Calculated properties

tetragonal (P42/nmc) HfO2 with Al on 6.25% of the cation sites and H on 3.12% of the anion sites, stress-free, one quasi-random Hf30Al2O62H2 cell by DFT-PBEsol (remark: not checked against measurements; the tetragonal cell is distorted, and is tetragonal only on average; the cell is held, and may deform if free) -> average high-frequency dielectric constant ε∞ 5.08
Hf0.5Zr0.5O2:Tb (Pca2₁, 18.8% cation-site substitution, 4.69% of O sites vacant for charge balance), no applied stress, one SQS realization with cell contents Hf13Zr13Tb6O61 by DFT-PBEsol (remark: not checked against measurements; the polar phase is strongly distorted; a more distorted form of the stress-free polar phase is lower) -> average high-frequency dielectric constant ε∞ 5.09
polar orthorhombic Hf0.5Zr0.5O2 (space group Pca2_1) with 6.25% of the cations replaced by Al and 6.25% by P, no applied stress, one SQS realization with cell contents Hf14Zr14Al2P2O64 by r2SCAN+rVV10 (remark: not checked against measurements) -> average high-frequency dielectric constant ε∞ 4.65
tetragonal (P42/nmc) ZrO2 with Sr on 3.12% of the cation sites, compensating vacancies on 1.56% of the O sites and uncompensated vacancies on 3.12% of the O sites, stress-free, one quasi-random Zr31SrO61 cell by r2SCAN+rVV10 (remark: not checked against measurements) -> average high-frequency dielectric constant ε∞ 5.42
polar orthorhombic Hf0.5Zr0.5O2 (space group Pca2_1) with 9.38% of the cations replaced by Al and 9.38% by V, no applied stress, one SQS realization with cell contents Hf13Zr13Al3V3O64 by r2SCAN+rVV10 (remark: not checked against measurements) -> average high-frequency dielectric constant ε∞ 5.07
tetragonal (P42/nmc) HfO2 with Ba on 3.12% of the cation sites and Mo on 3.12% of the cation sites, stress-free, one quasi-random Hf30BaMoO64 cell by r2SCAN+rVV10 (remark: not checked against measurements; the tetragonal cell is distorted, and is tetragonal only on average) -> average high-frequency dielectric constant ε∞ 4.78
Hf0.75Zr0.25O2:Gd (6.25 cat%) in the monoclinic P21/c phase with compensating V_O on 1.56% of sites, no applied stress, one SQS realization with cell contents Hf23Zr7Gd2O63 by DFT-r2SCAN (remark: not checked against measurements) -> average high-frequency dielectric constant ε∞ 4.55
Y-P co-doped m-Hf0.5Zr0.5O2 (P21/c), 6.25 cat% Y and 6.25 cat% P, no applied stress, one SQS realization with cell contents Hf14Zr14Y2P2O64 by DFT-PBEsol (remark: not checked against measurements) -> average high-frequency dielectric constant ε∞ 4.90
polar orthorhombic (Pca21) Hf0.5Zr0.5O2 with Y on 6.25% of the cation sites and Cl on 3.12% of the anion sites, stress-free, one quasi-random Hf15Zr15Y2O62Cl2 cell by r2SCAN+rVV10 (remark: not checked against measurements) -> average high-frequency dielectric constant ε∞ 4.89
La-doped m-HfO2 (P21/c, 6.25% cation substitution, charge-compensating vacancies at 1.56% of O sites, dopants sequentially filling neighboring cation planes normal to the polar-phase b axis), fully relaxed Hf30La2O63 supercell by r2SCAN+rVV10 (remark: not checked against measurements) -> average high-frequency dielectric constant ε∞ 4.58
polar orthorhombic Hf0.5Zr0.5O2 (space group Pca2_1) with 3.12% of the cations replaced by Ca and 3.12% by W, no applied stress, one SQS realization with cell contents Hf15Zr15CaWO64 by r2SCAN+rVV10 (remark: not checked against measurements) -> average high-frequency dielectric constant ε∞ 4.93
Hf0.25Zr0.75O2:Sr (6.25 cat%) in the monoclinic P21/c phase with compensating V_O on 3.12% of sites, no applied stress, one SQS realization with cell contents Zr23Hf7Sr2O62 by r2SCAN+rVV10 (remark: not checked against measurements) -> average high-frequency dielectric constant ε∞ 4.71
monoclinic (P21/c) ZrO2 with Si on 3.12% of the cation sites and Sn on 3.12% of the cation sites, stress-free, one quasi-random Zr30SiSnO64 cell by DFT (LDA) (remark: not checked against measurements) -> average high-frequency dielectric constant ε∞ 5.21
Hf0.75Zr0.25O2:Y (Pca2₁, 12.5% cation-site substitution, 3.12% of O sites vacant for charge balance), no applied stress, one SQS realization with cell contents Hf21Zr7Y4O62 by DFT (LDA) (remark: not checked against measurements) -> average high-frequency dielectric constant ε∞ 5.07
polar orthorhombic HfO2 (space group Pca2_1) with 3.12% of the cations replaced by Sr and 6.25% by Nb, no applied stress, one SQS realization with cell contents Hf29Nb2SrO64 by DFT-r2SCAN (remark: not checked against measurements) -> average high-frequency dielectric constant ε∞ 4.80
Hf0.5Zr0.5O2 in the tetragonal P42/nmc structure with Ta replacing 12.5% of the cations and N replacing 6.25% of the anions, no applied stress, one SQS realization with cell contents Hf14Zr14Ta4O60N4 by DFT-r2SCAN (remark: not checked against measurements; the tetragonal cell is distorted, and is tetragonal only on average) -> average high-frequency dielectric constant ε∞ 5.16
Si-Sn co-doped m-HfO2 (P21/c), 6.25 cat% Si and 6.25 cat% Sn, no applied stress, one SQS realization with cell contents Hf28Si2Sn2O64 by r2SCAN+rVV10 (remark: not checked against measurements) -> average high-frequency dielectric constant ε∞ 4.48
polar orthorhombic (Pca21) Hf0.25Zr0.75O2 with La on 6.25% of the cation sites and compensating vacancies on 1.56% of the O sites, stress-free, one quasi-random Zr23Hf7La2O63 cell by DFT-HSE06 (remark: not checked against measurements) -> average high-frequency dielectric constant ε∞ 4.58
Hf0.5Zr0.5O2, tetragonal, S.G. P42/nmc, cation sites 3.12% Y and 3.12% P, no applied stress, one SQS realization with cell contents Hf15Zr15YPO64 by DFT-PBEsol (remark: not checked against measurements) -> average high-frequency dielectric constant ε∞ 5.27
polar orthorhombic HfO2 (space group Pca2_1) with 3.12% of the cations replaced by Mg and 3.12% by Mo, no applied stress, one SQS realization with cell contents Hf30MgMoO64 by DFT-HSE06 (remark: not checked against measurements) -> average high-frequency dielectric constant ε∞ 4.48
Hf0.5Zr0.5O2, tetragonal, S.G. P42/nmc, cation sites 12.5% La and 6.25% Mo, no applied stress, one SQS realization with cell contents Hf13Zr13La4Mo2O64 by r2SCAN+rVV10 (remark: not checked against measurements; the tetragonal cell is distorted, and is tetragonal only on average) -> average high-frequency dielectric constant ε∞ 4.95
ZrO2, tetragonal, S.G. P42/nmc, cation sites 9.38% La and 9.38% V, no applied stress, one SQS realization with cell contents Zr26La3V3O64 by DFT-HSE06 (remark: not checked against measurements; the tetragonal cell is distorted, and is tetragonal only on average) -> average high-frequency dielectric constant ε∞ 4.72
monoclinic (P21/c) HfO2 with Sc on 6.25% of cation sites and H on 3.12% of anion sites, no applied stress, one SQS realization with cell contents Hf30Sc2O62H2 by DFT-HSE06 (remark: not checked against measurements) -> average high-frequency dielectric constant ε∞ 4.27
polar orthorhombic (Pca21) Hf0.5Zr0.5O2 with N on 3.12% of the anion sites and F on 3.12% of the anion sites, stress-free, one quasi-random Hf16Zr16O60N2F2 cell by r2SCAN+rVV10 (remark: not checked against measurements) -> average high-frequency dielectric constant ε∞ 4.93